Computed values

We ran r2SCAN on HSE06 geometries on a defect pair of a W-on-Hf substitution and a Ba-on-Hf substitution in m-HfO2 (charge +1, spin 1/2, about C1 symmetry, nucleus: Hf with 8 O at 2.02 to 2.88 Å, 2.17 Å from the atom with the most spin) (remark: a lower, rearranged state exists; the isotropic part lacks core polarization) and found that its A_iso(¹⁷⁷Hf) is -10.0 MHz and its ¹⁷⁷Hf dipolar HFC A_dip (A∥ = A_iso + 2A_dip) is -0.60 MHz.